PBEsol run on ZnMg₅O₆ (No. 65), neutral Mg vacancy defect (site 3 of 3), 24 atoms per supercell finished: average outward relaxation of the first-neighbor shell around the defect = 0.111 Å, maximum change in position of a host atom = 0.139 Å
PBE run on CuPt-ordered Ga₀.₅Al₀.₅As (No. 160), neutral As vacancy defect (next to 3 Al and 1 Ga), 64 atoms per supercell finished: average outward relaxation of the first-neighbor shell around the defect = -0.239 Å, maximum change in position of a host atom = 0.349 Å
r²SCAN run on Al₄Sr (No. 139), neutral Al vacancy defect (5-fold site), 45 atoms per supercell finished: average outward relaxation of the first-neighbor shell around the defect = -0.151 Å, maximum change in position of a host atom = 0.160 Å
PBEsol run on ordered Cd₀.₂₅Zn₀.₇₅S (No. 156), neutral Cd-on-Zn antisite (site 1 of 3), 32 atoms per supercell finished: average outward relaxation of the first-neighbor shell around the defect = 0.133 Å, maximum change in position of a host atom = 0.154 Å
PBEsol run on AlRu₃YSi (No. 187), neutral Al-on-Y antisite, 36 atoms per supercell finished: average outward relaxation of the first-neighbor shell around the defect = -0.040 Å, maximum change in position of a host atom = 0.222 Å
PBEsol run on La₂Sb (No. 139), neutral La vacancy defect (8-fold site), 30 atoms per supercell finished: average outward relaxation of the first-neighbor shell around the defect = -0.199 Å, maximum change in position of a host atom = 0.613 Å
PBE run on TiSi (Cmmm), neutral Si-on-Ti antisite, 32-atom cell finished: average outward relaxation of the first-neighbor shell around the defect = -0.014 Å, maximum change in position of a host atom = 0.207 Å
PBE+D3(BJ) run on Mo₃WS₅Se₃ (No. 8), neutral Se vacancy defect (site 2 of 3), 24 atoms per supercell finished: average outward relaxation of the first-neighbor shell around the defect = -0.043 Å, maximum change in position of a host atom = 0.055 Å